DFT results

initially unpassivated silicon (111), 2×2 adatom model with rest atoms, after adsorbing 2.6 chlorine atoms per nm² (1.53 nm² cell) was studied in r2SCAN+rVV10 (remark: a rebuilt layer, which a real surface needn't reach; from a provisional projection), where its average back-bond ICOHP to Si before surface modification (bonds that stay intact, surface Si that receives 1 added Cl) equals -5.09 eV and its avg. ICOHP (Si–Si back bonds, intact), after modification, surface Si bound to 1 added Cl equals -5.34 eV.